| Crystal | Space group | Case | Theory | Remark | Result |
|---|---|---|---|---|---|
| CaMg2P2 | P63/mmc, No. 194 | - | Boltzmann equation in r2SCAN | - | relative coherence contribution to the lattice thermal conductivity at 300 K (BTE, r2SCAN) 3.35 %; ratio of largest to smallest principal lattice thermal conductivity at 300 K from the phonon Boltzmann equation at the r²SCAN level 1.24; lowest directional κ_L at 300 K (r2SCAN, phonon BTE) 5.14 W/m·K; mean ratio of phonon line width to phonon frequency at 300 K (DFT-BTE, r2SCAN) 1.29 %; r²SCAN-calculated mean κ_ph at 300 K 6 W/m·K |
| Ni4Si3P | Pm | - | r2SCAN meta-GGA | - | G-modulus 84 GPa; Young's modulus E 217 GPa |
| trigonal BaSi2 | P-3m1 | - | r2SCAN meta-GGA | - | clean-limit London penetration depth (r2SCAN, with any spin-orbit correction) 66 nm; intrinsic coherence length ξ_0 (r²SCAN, SOC-corrected where applicable) 5726 nm; λ⟨ω²⟩ (r2SCAN, with any SOC correction) 254 meV²; α²F-weighted log-average phonon energy from r2SCAN, including any correction for SOC 21.2 meV |
| Na5C4S2 | Cmcm, No. 63 | - | linear response in PBEsol | - | total EPC strength 0.47 |
| Ru2ZrSi | Fm-3m, No. 225 | - | r2SCAN meta-GGA | - | K_0 236 GPa |
| MgV2Pt3Ge3 | Imm2, No. 44 | - | SCAN | - | E_form -0.78 eV/atom |
| KBaCu2Sb2 | P4mm, No. 99 | - | the Boltzmann equation for a metal (r2SCAN, scaled by Ziman's formula, with PBEsol's spin-orbit correction) | - | phonon contribution to the resistivity at 77 K from Ziman's formula with the r2SCAN functional and any spin-orbit coupling (SOC) correction 17.21 μΩ cm |
| Mn5FeAs4 | C2/m | - | r2SCAN meta-GGA | - | E_form -0.37 eV/atom |
| KAuAl2Te4 | C2/c | temperature: 300 | Boltzmann equation in PET-MAD, on a structure that the potential relaxed and DFT didn't | - | direction-averaged lattice thermal conductivity at 300 K from the phonon BTE with a machine-learning interatomic potential 0.29 W/m·K; phonon thermal conductivity in the direction of highest conductivity at 300 K from Boltzmann transport calculations with an ML potential 0.35 W/m·K; smallest principal value of the MLIP-based BTE lattice thermal conductivity tensor at 300 K 0.24 W/m·K; lattice thermal conductivity anisotropy ratio κ_max/κ_min at 300 K (BTE, machine-learned potential) 1.48; MLIP-BTE average κ_lat at 300 K with no isotope scattering 0.29 W/m·K; average fractional linewidth Γ/ω at T = 300 K from the phonon BTE with an ML potential 3.82 % |
| Li2ThAs2 | P-3m1 | - | r2SCAN meta-GGA | without LO-TO splitting | highest Γ-point phonon frequency 349 cm-1 |
| Y2Bi2O7 | P21, No. 4 | - | Boltzmann equation in r2SCAN | - | relative coherence contribution to the lattice thermal conductivity at 300 K (BTE, r2SCAN) 58.83 %; ratio of largest to smallest principal lattice thermal conductivity at 300 K from the phonon Boltzmann equation at the r²SCAN level 1.26; lowest directional κ_L at 300 K (r2SCAN, phonon BTE) 0.92 W/m·K; mean ratio of phonon line width to phonon frequency at 300 K (DFT-BTE, r2SCAN) 4.41 %; r2SCAN BTE lattice thermal conductivity at 300 K, averaged over x, y and z 1.04 W/m·K |
| perovskite SrHfS3 | Pnma, No. 62 | wavelength: 248 | HSE06 hybrid DFT | - | index of refraction at λ = 248 nm (HSE06) 2.04; Δn at 248 nm (HSE06 bands) 0.055 |
| HfTa2TeO10 | I-4m2 | - | a calculation of effective masses (r2SCAN on HSE06's structure, without spin-orbit coupling) | - | electron DOS mass 1.11 m_0; hole density-of-states effective mass 1.98 m_0; average effective mass of holes 1.29 m_0; minimum interband spacing to the next-higher band over near-edge electron states 1.89 eV; m*_e along the lightest axis 0.49 m_0; maximum directional electron effective mass 30.46 m_0 |
| WMoRu2 | Pmm2, No. 25 | - | time-dependent r2SCAN | - | position of the main maximum of −Im(1/ε) in TD-DFT 27.3 eV |
| YHF2 | Fm-3m, No. 225 | - | DD-RSH-CAM with spin-orbit coupling | - | calculated energy gap 5.49 eV |
| NaBiSiS4 | P4/nnc, No. 126 | - | r2SCAN, of the electrons alone, at long wavelengths | - | Δn 0.817; n 2.304 |
| KBaHfTaO6 | F-43m, No. 216 | - | r2SCAN meta-GGA | - | G-modulus 117 GPa; Young's modulus E 291 GPa |
| RhVO4 | Pnc2, No. 30 | - | Meep, on r2SCAN+U with the gap of HSE06 | - | extinction ratio of the wire-grid polariser at a wavelength of 365 nm 25.6 dB; transmission of the wire grid at 365 nm 66 % |
| Sn4GeSbI | Fdd2, No. 43 | (0 1 1) facet | r2SCAN meta-GGA | - | specific surface energy 0.23 J/m2 |
| ZnSnTeO6 | P42nm, No. 102 | temperature: 300 | HSE06 hybrid DFT | - | phonon thermal conductivity along c at 300 K from Boltzmann transport calculations with the HSE06 hybrid functional 14.54 W/m·K |
| NOF3 | Pnma, No. 62 | (2 1 1) facet | r2SCAN+rVV10 | perhaps lowered by a distortion | specific surface energy 0.06 J/m2 |
| ScW2B4 | Immm, No. 71 | - | DFT (PBEsol) | - | magnetic moment 0.00 μB per atom |
| CaHf3S6 | R-3, No. 148 | - | r2SCAN+rVV10, from the Fermi surface | - | average Drude plasma frequency 3.42 eV |
| Ca2Hg11Pb5 | P3m1 | - | r2SCAN meta-GGA | - | G-modulus 9 GPa; Young's modulus E 26 GPa |